Relaxed structures from a DFT study of these cases:
- atomic H on the Ru(10-11) surface; 1.5 H atoms/nm²
- subsurface interstitial H under the Ru(10-11) surface; 1.5 H atoms/nm²
- inward diffusion of H at the Ru(10-11) surface; 1.5 H atoms/nm²
- outward diffusion of H at the Ru(10-11) surface; 1.5 H atoms/nm²
- the transition state for diffusion of H into the Ru(10-11) surface; 1.5 H atoms/nm²

They can include metastable forms, forms that only their symmetry keeps from distorting, and reference structures, such as a clean host or a free molecule. Many lattices were held, and may come from another functional. Learned potentials proposed many of the starting structures, and made any amorphous part.

A slab (1 H and 60 Ru atoms), relaxed in rev-vdW-DF2 with the first 20 atoms held:
61
Lattice="8.3445 0 0 -2.6488 7.9129 0 0 0 24.1" pbc="T T F"
Ru 7.756 1.501 5.5
Ru 5.557 3.083 5.5
Ru 3.358 4.666 5.5
Ru 1.16 6.248 5.5
Ru -1.039 7.831 5.5
Ru 4.023 0.952 5.843
Ru 1.825 2.535 5.843
Ru -0.374 4.117 5.843
Ru 5.772 5.7 5.843
Ru 3.573 7.283 5.843
Ru 5.997 1.376 7.556
Ru 3.798 2.958 7.556
Ru 1.6 4.541 7.556
Ru -0.599 6.123 7.556
Ru 5.547 7.706 7.556
Ru 2.264 0.827 7.899
Ru 0.066 2.41 7.899
Ru 6.212 3.992 7.899
Ru 4.013 5.575 7.899
Ru 1.814 7.158 7.899
Ru 4.237 1.249 9.618
Ru 2.039 2.833 9.619
Ru -0.16 4.415 9.619
Ru 5.986 5.997 9.618
Ru 3.787 7.579 9.618
Ru 0.506 0.703 9.96
Ru 6.651 2.285 9.961
Ru 4.454 3.868 9.961
Ru 2.254 5.449 9.96
Ru 0.055 7.034 9.961
Ru 2.478 1.124 11.665
Ru 0.28 2.707 11.666
Ru 6.425 4.288 11.665
Ru 4.225 5.87 11.666
Ru 2.027 7.452 11.666
Ru 7.092 0.578 12.013
Ru 4.894 2.159 12.014
Ru 2.695 3.743 12.016
Ru 0.495 5.325 12.015
Ru -1.704 6.909 12.014
Ru 0.713 0.989 13.755
Ru 6.857 2.572 13.754
Ru 4.66 4.155 13.762
Ru 2.463 5.74 13.764
Ru 0.263 7.321 13.761
Ru 5.319 0.436 14.078
Ru 3.119 2.018 14.084
Ru 0.922 3.599 14.06
Ru -1.275 5.18 14.082
Ru 4.871 6.765 14.079
Ru 7.314 0.887 15.745
Ru 5.123 2.469 15.742
Ru -1.483 7.223 15.742
Ru 2.926 4.066 15.756
Ru 0.728 5.648 15.755
Ru 3.566 0.315 16.035
Ru 1.368 1.88 16.047
Ru -0.849 3.479 16.047
Ru 5.313 5.063 16.035
Ru 3.124 6.658 16.039
H 1.048 3.774 16.58

A slab (1 H and 60 Ru atoms), relaxed in rev-vdW-DF2 with the first 20 atoms held:
61
Lattice="8.3445 0 0 -2.6488 7.9129 0 0 0 24.1" pbc="T T F"
Ru 7.756 1.501 5.5
Ru 5.557 3.083 5.5
Ru 3.358 4.666 5.5
Ru 1.16 6.248 5.5
Ru -1.039 7.831 5.5
Ru 4.023 0.952 5.843
Ru 1.825 2.535 5.843
Ru -0.374 4.117 5.843
Ru 5.772 5.7 5.843
Ru 3.573 7.283 5.843
Ru 5.997 1.376 7.556
Ru 3.798 2.958 7.556
Ru 1.6 4.541 7.556
Ru -0.599 6.123 7.556
Ru 5.547 7.706 7.556
Ru 2.264 0.827 7.899
Ru 0.066 2.41 7.899
Ru 6.212 3.992 7.899
Ru 4.013 5.575 7.899
Ru 1.814 7.158 7.899
Ru 4.238 1.25 9.618
Ru 2.039 2.832 9.617
Ru -0.16 4.416 9.619
Ru 5.986 5.997 9.619
Ru 3.788 7.58 9.617
Ru 0.506 0.702 9.96
Ru 6.651 2.285 9.96
Ru 4.453 3.867 9.96
Ru 2.254 5.45 9.961
Ru 0.056 7.033 9.961
Ru 2.478 1.124 11.669
Ru 0.28 2.707 11.663
Ru 6.426 4.289 11.667
Ru 4.228 5.872 11.663
Ru 2.028 7.453 11.668
Ru 7.092 0.577 12.01
Ru 4.892 2.158 12.013
Ru 2.694 3.742 12.01
Ru 0.495 5.329 12.014
Ru -1.698 6.909 12.014
Ru 0.71 0.988 13.754
Ru 6.861 2.575 13.756
Ru 4.662 4.157 13.756
Ru 2.462 5.732 13.753
Ru 0.265 7.322 13.769
Ru 5.327 0.437 14.074
Ru 3.124 2.023 14.075
Ru 0.926 3.597 14.08
Ru -1.271 5.188 14.081
Ru 4.868 6.766 14.08
Ru 7.313 0.885 15.737
Ru 5.119 2.471 15.734
Ru 2.917 4.049 15.738
Ru 0.726 5.626 15.759
Ru -1.49 7.221 15.758
Ru 1.357 1.913 16.03
Ru -0.84 3.475 16.034
Ru 5.313 5.053 16.034
Ru 3.134 6.641 16.029
Ru 3.584 0.338 16.052
H -0.049 6.885 16.959

A slab (1 H and 60 Ru atoms), relaxed in rev-vdW-DF2 with the first 20 atoms held:
61
Lattice="8.3445 0 0 -2.6488 7.9129 0 0 0 24.1" pbc="T T F"
Ru 7.756 1.501 5.5
Ru 5.557 3.083 5.5
Ru 3.358 4.666 5.5
Ru 1.16 6.248 5.5
Ru -1.039 7.831 5.5
Ru 4.023 0.952 5.843
Ru 1.825 2.535 5.843
Ru -0.374 4.117 5.843
Ru 5.772 5.7 5.843
Ru 3.573 7.283 5.843
Ru 5.997 1.376 7.556
Ru 3.798 2.958 7.556
Ru 1.6 4.541 7.556
Ru -0.599 6.123 7.556
Ru 5.547 7.706 7.556
Ru 2.264 0.827 7.899
Ru 0.066 2.41 7.899
Ru 6.212 3.992 7.899
Ru 4.013 5.575 7.899
Ru 1.814 7.158 7.899
Ru 4.238 1.25 9.617
Ru 2.039 2.833 9.618
Ru -0.16 4.416 9.619
Ru 5.987 5.998 9.618
Ru 3.787 7.58 9.617
Ru 0.507 0.704 9.96
Ru 6.653 2.286 9.962
Ru 4.454 3.869 9.96
Ru 2.255 5.449 9.96
Ru 0.055 7.032 9.96
Ru 2.479 1.123 11.665
Ru 0.281 2.708 11.667
Ru 6.426 4.29 11.667
Ru 4.227 5.872 11.664
Ru 2.026 7.451 11.662
Ru 7.094 0.579 12.012
Ru 4.895 2.161 12.012
Ru 2.694 3.742 12.016
Ru 0.497 5.326 12.018
Ru -1.703 6.906 12.016
Ru 6.857 2.569 13.733
Ru 0.714 0.994 13.761
Ru 4.665 4.155 13.761
Ru 2.468 5.742 13.757
Ru 0.268 7.327 13.756
Ru 5.324 0.437 14.073
Ru 3.127 2.019 14.077
Ru 0.917 3.608 14.088
Ru -1.264 5.178 14.089
Ru 4.872 6.769 14.077
Ru 7.324 0.893 15.746
Ru 5.121 2.479 15.747
Ru 2.929 4.05 15.736
Ru -1.484 7.226 15.736
Ru 0.735 5.654 15.781
Ru 3.567 0.325 16.029
Ru 1.377 1.89 16.037
Ru 5.306 5.07 16.037
Ru 3.127 6.65 16.03
Ru -0.849 3.458 16.072
H 0.039 4.645 17.087

A slab (1 H and 60 Ru atoms), relaxed in rev-vdW-DF2 with the first 20 atoms held:
61
Lattice="8.3445 0 0 -2.6488 7.9129 0 0 0 24.1" pbc="T T F"
Ru 7.756 1.501 5.5
Ru 5.557 3.083 5.5
Ru 3.358 4.666 5.5
Ru 1.16 6.248 5.5
Ru -1.039 7.831 5.5
Ru 4.023 0.952 5.843
Ru 1.825 2.535 5.843
Ru -0.374 4.117 5.843
Ru 5.772 5.7 5.843
Ru 3.573 7.283 5.843
Ru 5.997 1.376 7.556
Ru 3.798 2.958 7.556
Ru 1.6 4.541 7.556
Ru -0.599 6.123 7.556
Ru 5.547 7.706 7.556
Ru 2.264 0.827 7.899
Ru 0.066 2.41 7.899
Ru 6.212 3.992 7.899
Ru 4.013 5.575 7.899
Ru 1.814 7.158 7.899
Ru 4.237 1.251 9.618
Ru 2.039 2.833 9.617
Ru -0.16 4.415 9.62
Ru 5.987 5.998 9.617
Ru 3.788 7.58 9.618
Ru 0.507 0.703 9.959
Ru 6.65 2.283 9.961
Ru 4.452 3.869 9.96
Ru 2.255 5.451 9.961
Ru 0.056 7.033 9.961
Ru 2.478 1.123 11.67
Ru 0.277 2.706 11.664
Ru 6.424 4.287 11.664
Ru 4.226 5.871 11.67
Ru 2.026 7.452 11.666
Ru 7.086 0.576 12.014
Ru 4.892 2.155 12.014
Ru 2.692 3.743 12.011
Ru 0.497 5.329 12.017
Ru -1.702 6.907 12.011
Ru 0.711 0.992 13.757
Ru 6.861 2.577 13.756
Ru 4.66 4.154 13.756
Ru 2.477 5.72 13.753
Ru 0.24 7.33 13.754
Ru 5.334 0.456 14.069
Ru 3.117 2.023 14.078
Ru 0.925 3.6 14.077
Ru -1.279 5.186 14.077
Ru 4.875 6.764 14.078
H 1.725 7.035 15.19
Ru 7.317 0.889 15.747
Ru 5.116 2.473 15.747
Ru 2.92 4.037 15.751
Ru 0.691 5.597 15.77
Ru -1.495 7.216 15.75
Ru 1.351 1.909 16.034
Ru -0.838 3.475 16.039
Ru 5.327 5.052 16.033
Ru 3.507 0.409 16.092
Ru 3.221 6.62 16.092

A slab (1 H and 60 Ru atoms), relaxed in rev-vdW-DF2 with the first 20 atoms held:
61
Lattice="8.3445 0 0 -2.6488 7.9129 0 0 0 24.1" pbc="T T F"
Ru 7.756 1.501 5.5
Ru 5.557 3.083 5.5
Ru 3.358 4.666 5.5
Ru 1.16 6.248 5.5
Ru -1.039 7.831 5.5
Ru 4.023 0.952 5.843
Ru 1.825 2.535 5.843
Ru -0.374 4.117 5.843
Ru 5.772 5.7 5.843
Ru 3.573 7.283 5.843
Ru 5.997 1.376 7.556
Ru 3.798 2.958 7.556
Ru 1.6 4.541 7.556
Ru -0.599 6.123 7.556
Ru 5.547 7.706 7.556
Ru 2.264 0.827 7.899
Ru 0.066 2.41 7.899
Ru 6.212 3.992 7.899
Ru 4.013 5.575 7.899
Ru 1.814 7.158 7.899
Ru 4.238 1.25 9.618
Ru 2.039 2.832 9.621
Ru -0.16 4.416 9.618
Ru 5.985 5.996 9.619
Ru 3.786 7.579 9.618
Ru 0.506 0.703 9.963
Ru 6.652 2.284 9.958
Ru 4.453 3.868 9.96
Ru 2.254 5.45 9.96
Ru 0.054 7.033 9.958
Ru 2.475 1.119 11.658
Ru 0.276 2.702 11.658
Ru 6.422 4.288 11.665
Ru 4.227 5.872 11.67
Ru 2.027 7.451 11.665
Ru 7.095 0.577 12.016
Ru 4.884 2.164 12.013
Ru 2.694 3.742 12.025
Ru 0.502 5.319 12.013
Ru -1.705 6.911 12.016
Ru 0.717 0.996 13.766
Ru 6.851 2.573 13.76
Ru 4.673 4.163 13.775
Ru 2.465 5.753 13.775
Ru 0.266 7.313 13.76
Ru 3.159 1.991 14.044
Ru 0.885 3.628 14.043
Ru 5.312 0.442 14.077
Ru -1.267 5.177 14.077
Ru 4.874 6.771 14.079
H 2.097 2.916 15.185
Ru 7.302 0.877 15.747
Ru 5.116 2.463 15.746
Ru 0.712 5.633 15.745
Ru -1.486 7.202 15.747
Ru 3.029 4.208 15.826
Ru 3.566 0.31 16.038
Ru -0.837 3.479 16.038
Ru 1.287 1.787 16.147
Ru 5.382 5.071 16.059
Ru 3.101 6.713 16.059

A slab (1 H and 60 Ru atoms), relaxed in rev-vdW-DF2 with the first 20 atoms held:
61
Lattice="8.3445 0 0 -2.6488 7.9129 0 0 0 24.1" pbc="T T F"
Ru 7.756 1.501 5.5
Ru 5.557 3.083 5.5
Ru 3.358 4.666 5.5
Ru 1.16 6.248 5.5
Ru -1.039 7.831 5.5
Ru 4.023 0.952 5.843
Ru 1.825 2.535 5.843
Ru -0.374 4.117 5.843
Ru 5.772 5.7 5.843
Ru 3.573 7.283 5.843
Ru 5.997 1.376 7.556
Ru 3.798 2.958 7.556
Ru 1.6 4.541 7.556
Ru -0.599 6.123 7.556
Ru 5.547 7.706 7.556
Ru 2.264 0.827 7.899
Ru 0.066 2.41 7.899
Ru 6.212 3.992 7.899
Ru 4.013 5.575 7.899
Ru 1.814 7.158 7.899
Ru 4.239 1.25 9.619
Ru 2.038 2.833 9.62
Ru -0.158 4.415 9.618
Ru 5.984 5.995 9.618
Ru 3.786 7.582 9.618
Ru 0.505 0.704 9.961
Ru 6.649 2.287 9.958
Ru 4.452 3.867 9.962
Ru 2.257 5.449 9.957
Ru 0.057 7.032 9.961
Ru 2.476 1.121 11.669
Ru 0.277 2.705 11.668
Ru 6.422 4.282 11.663
Ru 4.222 5.868 11.662
Ru 2.027 7.451 11.668
Ru 7.093 0.575 12.009
Ru 4.892 2.16 12.016
Ru 2.695 3.742 12.016
Ru 0.492 5.326 12.009
Ru -1.706 6.904 12.023
Ru 0.718 1 13.762
Ru 6.855 2.57 13.769
Ru 4.636 4.123 13.751
Ru 2.46 5.735 13.768
Ru 0.27 7.328 13.762
Ru -1.165 5.169 14.044
Ru 4.822 6.867 14.044
Ru 5.305 0.433 14.096
Ru 3.121 2.017 14.093
Ru 0.925 3.585 14.094
H 5.551 5.393 14.666
Ru -1.494 7.199 15.745
Ru 7.316 0.892 15.764
Ru 5.109 2.471 15.764
Ru 2.918 4.047 15.763
Ru 0.721 5.637 15.763
Ru 3.561 0.309 16.041
Ru 1.362 1.892 16.041
Ru -0.832 3.474 16.05
Ru 3.106 6.645 16.048
Ru 5.28 5.019 16.258

A slab (1 H and 60 Ru atoms), relaxed in rev-vdW-DF2 with the first 20 atoms held:
61
Lattice="8.3445 0 0 -2.6488 7.9129 0 0 0 24.1" pbc="T T F"
Ru 7.756 1.501 5.5
Ru 5.557 3.083 5.5
Ru 3.358 4.666 5.5
Ru 1.16 6.248 5.5
Ru -1.039 7.831 5.5
Ru 4.023 0.952 5.843
Ru 1.825 2.535 5.843
Ru -0.374 4.117 5.843
Ru 5.772 5.7 5.843
Ru 3.573 7.283 5.843
Ru 5.997 1.376 7.556
Ru 3.798 2.958 7.556
Ru 1.6 4.541 7.556
Ru -0.599 6.123 7.556
Ru 5.547 7.706 7.556
Ru 2.264 0.827 7.899
Ru 0.066 2.41 7.899
Ru 6.212 3.992 7.899
Ru 4.013 5.575 7.899
Ru 1.814 7.158 7.899
Ru 4.242 1.255 9.618
Ru 2.038 2.831 9.621
Ru -0.159 4.412 9.619
Ru 5.982 5.997 9.619
Ru 3.787 7.579 9.621
Ru 0.054 7.031 9.928
Ru 0.499 0.707 9.96
Ru 6.652 2.286 9.966
Ru 4.453 3.868 9.966
Ru 2.26 5.445 9.96
Ru 2.472 1.163 11.671
Ru 0.28 2.702 11.673
Ru 6.42 4.283 11.677
Ru 4.222 5.871 11.673
Ru 2.067 7.461 11.671
H 0.159 7.176 11.864
Ru 7.096 0.581 12.024
Ru 4.897 2.165 12.021
Ru 2.695 3.747 12.024
Ru 0.502 5.287 12.027
Ru -1.742 6.903 12.026
Ru 0.709 0.995 13.779
Ru 6.862 2.573 13.773
Ru 4.66 4.159 13.772
Ru 2.467 5.735 13.78
Ru 0.265 7.322 13.814
Ru 5.325 0.437 14.099
Ru 3.122 2.023 14.099
Ru 0.925 3.602 14.094
Ru -1.278 5.178 14.102
Ru 4.871 6.767 14.093
Ru 7.316 0.889 15.759
Ru 5.121 2.477 15.757
Ru 2.919 4.055 15.759
Ru 0.721 5.635 15.763
Ru -1.481 7.22 15.762
Ru 3.571 0.323 16.059
Ru 1.369 1.899 16.055
Ru -0.83 3.478 16.052
Ru 5.312 5.065 16.051
Ru 3.115 6.649 16.055

A slab (1 H and 60 Ru atoms), relaxed in rev-vdW-DF2 with the first 20 atoms held:
61
Lattice="8.3445 0 0 -2.6488 7.9129 0 0 0 24.1" pbc="T T F"
Ru 7.756 1.501 5.5
Ru 5.557 3.083 5.5
Ru 3.358 4.666 5.5
Ru 1.16 6.248 5.5
Ru -1.039 7.831 5.5
Ru 4.023 0.952 5.843
Ru 1.825 2.535 5.843
Ru -0.374 4.117 5.843
Ru 5.772 5.7 5.843
Ru 3.573 7.283 5.843
Ru 5.997 1.376 7.556
Ru 3.798 2.958 7.556
Ru 1.6 4.541 7.556
Ru -0.599 6.123 7.556
Ru 5.547 7.706 7.556
Ru 2.264 0.827 7.899
Ru 0.066 2.41 7.899
Ru 6.212 3.992 7.899
Ru 4.013 5.575 7.899
Ru 1.814 7.158 7.899
Ru 4.235 1.251 9.621
Ru 2.039 2.827 9.618
Ru -0.165 4.414 9.617
Ru 5.988 5.995 9.621
Ru 3.786 7.579 9.622
Ru 0.509 0.693 9.957
Ru 6.642 2.285 9.957
Ru 4.452 3.87 9.958
Ru 2.255 5.451 9.968
Ru 0.058 7.033 9.958
Ru 0.236 2.647 11.637
Ru 2.479 1.118 11.675
Ru 6.42 4.287 11.674
Ru 4.235 5.88 11.671
Ru 2.033 7.466 11.672
Ru 7.086 0.57 12.029
Ru 4.895 2.156 12.029
Ru 2.785 3.738 11.999
Ru 0.462 5.41 12.001
Ru -1.708 6.909 12.029
H 1.119 3.873 12.52
Ru 0.71 0.987 13.782
Ru 6.856 2.569 13.782
Ru 4.678 4.161 13.784
Ru 2.463 5.741 13.781
Ru 0.261 7.34 13.784
Ru 5.318 0.434 14.086
Ru 3.116 2.03 14.102
Ru -1.264 5.181 14.102
Ru 4.869 6.765 14.085
Ru 0.917 3.594 14.233
Ru 7.314 0.887 15.758
Ru 5.116 2.472 15.76
Ru 2.936 4.064 15.789
Ru 0.723 5.657 15.789
Ru -1.48 7.22 15.759
Ru 3.571 0.322 16.058
Ru 1.374 1.88 16.075
Ru -0.854 3.483 16.075
Ru 5.317 5.072 16.057
Ru 3.118 6.652 16.053

A slab (1 H and 60 Ru atoms), relaxed in rev-vdW-DF2 with the first 20 atoms held:
61
Lattice="8.3445 0 0 -2.6488 7.9129 0 0 0 24.1" pbc="T T F"
Ru 7.756 1.501 5.5
Ru 5.557 3.083 5.5
Ru 3.358 4.666 5.5
Ru 1.16 6.248 5.5
Ru -1.039 7.831 5.5
Ru 4.023 0.952 5.843
Ru 1.825 2.535 5.843
Ru -0.374 4.117 5.843
Ru 5.772 5.7 5.843
Ru 3.573 7.283 5.843
Ru 5.997 1.376 7.556
Ru 3.798 2.958 7.556
Ru 1.6 4.541 7.556
Ru -0.599 6.123 7.556
Ru 5.547 7.706 7.556
Ru 2.264 0.827 7.899
Ru 0.066 2.41 7.899
Ru 6.212 3.992 7.899
Ru 4.013 5.575 7.899
Ru 1.814 7.158 7.899
Ru 4.239 1.251 9.625
Ru 2.04 2.831 9.619
Ru -0.16 4.409 9.609
Ru 5.98 5.995 9.609
Ru 3.786 7.581 9.619
Ru 0.51 0.705 9.956
Ru 6.651 2.289 9.968
Ru 4.457 3.868 9.968
Ru 2.256 5.455 9.957
Ru 0.054 7.031 9.965
Ru 2.483 1.129 11.672
Ru 0.281 2.692 11.675
Ru 6.427 4.29 11.68
Ru 4.213 5.868 11.675
Ru 2.031 7.46 11.673
Ru 7.084 0.579 12.029
Ru 4.897 2.165 12.025
Ru 2.698 3.736 12.029
Ru 0.559 5.276 11.966
Ru -1.77 6.952 11.964
H -0.591 6.134 12.947
Ru 0.713 0.998 13.778
Ru 6.861 2.561 13.779
Ru 4.65 4.153 13.778
Ru 2.47 5.741 13.778
Ru 0.302 7.374 13.821
Ru 5.333 0.438 14.09
Ru 3.121 2.03 14.09
Ru 0.918 3.607 14.099
Ru 4.878 6.762 14.098
Ru -1.314 5.128 14.187
Ru 7.319 0.883 15.762
Ru 5.12 2.475 15.763
Ru 2.913 4.054 15.762
Ru 0.731 5.645 15.779
Ru -1.473 7.231 15.779
Ru 3.576 0.33 16.076
Ru 1.373 1.898 16.058
Ru -0.82 3.463 16.07
Ru 5.294 5.069 16.069
Ru 3.114 6.651 16.058

A slab (1 H and 60 Ru atoms), relaxed in rev-vdW-DF2 with the first 20 atoms held:
61
Lattice="8.3445 0 0 -2.6488 7.9129 0 0 0 24.1" pbc="T T F"
Ru 7.756 1.501 5.5
Ru 5.557 3.083 5.5
Ru 3.358 4.666 5.5
Ru 1.16 6.248 5.5
Ru -1.039 7.831 5.5
Ru 4.023 0.952 5.843
Ru 1.825 2.535 5.843
Ru -0.374 4.117 5.843
Ru 5.772 5.7 5.843
Ru 3.573 7.283 5.843
Ru 5.997 1.376 7.556
Ru 3.798 2.958 7.556
Ru 1.6 4.541 7.556
Ru -0.599 6.123 7.556
Ru 5.547 7.706 7.556
Ru 2.264 0.827 7.899
Ru 0.066 2.41 7.899
Ru 6.212 3.992 7.899
Ru 4.013 5.575 7.899
Ru 1.814 7.158 7.899
Ru 4.237 1.249 9.618
Ru 2.038 2.831 9.618
Ru -0.16 4.415 9.619
Ru 5.986 5.998 9.62
Ru 3.787 7.58 9.618
Ru 0.506 0.703 9.96
Ru 6.65 2.285 9.958
Ru 4.453 3.867 9.962
Ru 2.255 5.449 9.958
Ru 0.056 7.033 9.961
Ru 2.478 1.125 11.669
Ru 0.28 2.704 11.664
Ru 6.422 4.284 11.658
Ru 4.224 5.868 11.657
Ru 2.025 7.453 11.665
Ru 7.099 0.572 12.012
Ru 4.891 2.163 12.016
Ru 2.698 3.742 12.016
Ru 0.488 5.33 12.013
Ru -1.703 6.908 12.025
Ru 0.717 1.006 13.775
Ru 6.862 2.565 13.76
Ru 4.664 4.162 13.765
Ru 2.453 5.739 13.76
Ru 0.275 7.328 13.775
Ru -1.238 5.155 14.043
Ru 4.831 6.794 14.042
Ru 5.329 0.43 14.076
Ru 3.126 2.024 14.078
Ru 0.915 3.608 14.077
H 6.047 6.083 15.176
Ru 7.309 0.886 15.744
Ru 5.111 2.455 15.746
Ru 2.904 4.043 15.746
Ru 0.72 5.63 15.746
Ru -1.367 7.374 15.826
Ru -0.833 3.478 16.038
Ru 3.112 6.646 16.038
Ru 3.634 0.326 16.059
Ru 1.353 1.967 16.059
Ru 5.235 4.955 16.143

A slab (1 H and 60 Ru atoms), relaxed in rev-vdW-DF2 with the first 20 atoms held:
61
Lattice="8.3445 0 0 -2.6488 7.9129 0 0 0 24.1" pbc="T T F"
Ru 7.756 1.501 5.5
Ru 5.557 3.083 5.5
Ru 3.358 4.666 5.5
Ru 1.16 6.248 5.5
Ru -1.039 7.831 5.5
Ru 4.023 0.952 5.843
Ru 1.825 2.535 5.843
Ru -0.374 4.117 5.843
Ru 5.772 5.7 5.843
Ru 3.573 7.283 5.843
Ru 5.997 1.376 7.556
Ru 3.798 2.958 7.556
Ru 1.6 4.541 7.556
Ru -0.599 6.123 7.556
Ru 5.547 7.706 7.556
Ru 2.264 0.827 7.899
Ru 0.066 2.41 7.899
Ru 6.212 3.992 7.899
Ru 4.013 5.575 7.899
Ru 1.814 7.158 7.899
Ru 4.238 1.249 9.621
Ru 2.038 2.833 9.621
Ru -0.16 4.414 9.621
Ru 5.985 5.997 9.612
Ru 3.785 7.579 9.622
Ru 0.506 0.703 9.964
Ru 6.653 2.278 9.959
Ru 4.451 3.866 9.959
Ru 2.247 5.45 9.959
Ru 0.055 7.033 9.964
Ru 6.44 4.26 11.65
Ru 2.48 1.13 11.673
Ru 0.278 2.709 11.673
Ru 4.192 5.878 11.65
Ru 2.028 7.455 11.673
Ru 7.087 0.585 12.019
Ru 4.891 2.154 12.022
Ru 2.686 3.741 12.022
Ru 0.501 5.324 12.019
Ru -1.683 6.938 12.002
H 5.663 5.552 12.862
Ru 0.712 0.999 13.772
Ru 6.859 2.567 13.777
Ru 4.64 4.132 13.79
Ru 2.453 5.74 13.776
Ru 0.268 7.324 13.772
Ru 5.32 0.435 14.092
Ru 3.119 2.017 14.088
Ru 0.919 3.603 14.092
Ru -1.248 5.178 14.124
Ru 4.854 6.794 14.125
Ru 7.317 0.895 15.768
Ru 5.114 2.47 15.758
Ru 2.915 4.052 15.759
Ru 0.723 5.641 15.768
Ru -1.478 7.224 15.767
Ru 3.566 0.319 16.051
Ru 1.367 1.902 16.05
Ru -0.83 3.482 16.054
Ru 5.313 5.065 16.065
Ru 3.111 6.649 16.053

A slab (1 H and 60 Ru atoms), relaxed in rev-vdW-DF2 with the first 20 atoms held:
61
Lattice="8.3445 0 0 -2.6488 7.9129 0 0 0 24.1" pbc="T T F"
Ru 7.756 1.501 5.5
Ru 5.557 3.083 5.5
Ru 3.358 4.666 5.5
Ru 1.16 6.248 5.5
Ru -1.039 7.831 5.5
Ru 4.023 0.952 5.843
Ru 1.825 2.535 5.843
Ru -0.374 4.117 5.843
Ru 5.772 5.7 5.843
Ru 3.573 7.283 5.843
Ru 5.997 1.376 7.556
Ru 3.798 2.958 7.556
Ru 1.6 4.541 7.556
Ru -0.599 6.123 7.556
Ru 5.547 7.706 7.556
Ru 2.264 0.827 7.899
Ru 0.066 2.41 7.899
Ru 6.212 3.992 7.899
Ru 4.013 5.575 7.899
Ru 1.814 7.158 7.899
Ru 4.238 1.249 9.62
Ru 2.038 2.833 9.62
Ru -0.16 4.414 9.617
Ru 5.984 5.995 9.617
Ru 3.787 7.58 9.617
Ru 0.506 0.703 9.962
Ru 6.652 2.284 9.962
Ru 4.453 3.867 9.963
Ru 2.254 5.451 9.962
Ru 0.056 7.033 9.963
Ru 2.483 1.131 11.665
Ru 0.278 2.704 11.67
Ru 6.426 4.283 11.666
Ru 4.222 5.87 11.667
Ru 2.025 7.452 11.67
Ru 7.085 0.579 12.011
Ru 4.893 2.159 12.019
Ru 2.694 3.742 12.02
Ru 0.499 5.319 12.011
Ru -1.703 6.908 11.986
Ru 0.702 1.034 13.766
Ru 6.861 2.566 13.766
Ru 4.657 4.151 13.768
Ru 2.454 5.738 13.767
Ru 0.308 7.323 13.767
H -1.618 7.026 13.921
Ru 5.329 0.438 14.092
Ru 3.126 2.023 14.084
Ru 0.923 3.609 14.091
Ru -1.269 5.138 14.095
Ru 4.826 6.757 14.095
Ru 7.311 0.895 15.762
Ru 5.117 2.471 15.753
Ru 2.919 4.053 15.754
Ru 0.729 5.633 15.762
Ru -1.467 7.234 15.791
Ru 3.577 0.316 16.053
Ru 1.364 1.909 16.052
Ru -0.833 3.483 16.053
Ru 5.311 5.056 16.051
Ru 3.117 6.645 16.052
